Crystal; Case; Theory; Remark; Substitution energy (Ge taken from solid Ge, Mo returned to solid Mo) [eV]; Segregation energy (from the like site 4.6 Å deep, negative if this site is favored) [eV]
Ge_Mo defect 1.2 Å beneath the Si-terminated hexagonal MoSi2(10-11) surface; germanium relaxes away from the ideal site; r2SCAN+rVV10 on rescaled rev-vdW-DF2 geometries; the same calculation in rev-vdW-DF2 missed its lab check on pure metals; 2.41; -2.64